DFT results

We ran DFT (PBEsol) on LuInScAlO6 (R3) (remark: doubtful) and found that its hole eff. mass (directional harmonic avg.) is 1.972 mₑ.
When NbTi3O8 (Cmmm, No. 65) is calculated with MACE-MPA-0 (machine-learned potential), the V/N is 11.2 Å^3/atom.
When GaBPSb (R3m, No. 160) is calculated with DFT (PBE), the formation energy per atom is -0.04 eV/atom.
When TaScS2 (P-6m2, No. 187) is calculated with PET-OMAD-S (machine-learned potential), the V/N is 19.3 Å^3/atom.
When NbSe2F (Amm2, No. 38) (at 8 GPa) is calculated with MACE-MPA-0 (machine-learned potential) (remark: doubtful: it relaxed to a cell whose proportions differ from the given one's by over 8%), the V/N is 23.6 Å^3/atom.
When Ti4Al2CN (P-3m1, No. 164) (-1.5% biaxial strain in the (0001) plane) is calculated with SevenNet-0 (machine-learned potential), the V/N is 13.4 Å^3/atom.
When Ir3Co7 (P3m1) (at 5 GPa) is calculated with r2SCAN meta-GGA, the volumetric strain is -1.864 %.
We ran GW (G0W0@PBE) on rutile MgF2 (P42/mnm, No. 136) (+1.6% uniaxial strain along [110]) and found that its computed band-gap energy is 11.05 eV. In the lab, unstrained MgF2 (P42/mnm) shows a band gap of 12.2 eV.
We ran PBE+D3(BJ) on Al4Te2SeS (P3m1) and found that its formation energy per atom is -0.48 eV/atom.
When SnSi3C4 (P-43m) (-0.8% uniaxial strain along [111]) is calculated with GFN1-xTB (tight binding), the total energy per atom referenced to zero strain is 0.833 meV atom⁻¹ and the uniaxial tensile stress (negative in compression) is -2.877 GPa.
When Sc2InAlN4 (Cmmm, No. 65) (+2% uniaxial strain along [100]) is calculated with GW (G0W0@PBE), the computed band-gap energy is 1.75 eV.
We ran optB88-vdW on ZrSSe (P3m1, No. 156) (remark: without LO-TO splitting) and found that its maximum zone-center phonon frequency (no LO-TO splitting) is 303 1/cm.
When CoPtSi2 (P4/mmm) is calculated with PET-OMat-S (machine-learned potential) (remark: doubtful: it relaxed to a cell whose proportions differ from the given one's by over 8%), the G_Hill is 13.00 GPa, the Young's modulus E in the Hill approximation is 38.13 GPa, the elastic modulus C11 is 196.0 GPa, the elastic modulus C12 is 176.6 GPa, the elastic modulus C13 is 180.4 GPa and the elastic modulus C33 is 226.6 GPa.
We ran DFT (PBEsol) on SrSc2TiO6 (R32, No. 155) and found that its wavenumber of the lowest-lying optical phonon at the Brillouin zone centre (negative if imaginary) is -292.3 1/cm.
We ran DFT (PBEsol) on Ba2ZrTiO6 (P4/mmm, No. 123) (started as P4mm) and found that its total energy with respect to the P4/mmm structure is 0.00 meV atom⁻¹.
We ran DFT (PBE) on TiMo3N4 (P2/m, No. 10) (on the lattice of HfMo3N4) and found that its mean density of states in a window of roughly ±0.2 eV centred on E_F is 0.484 states/eV per atom.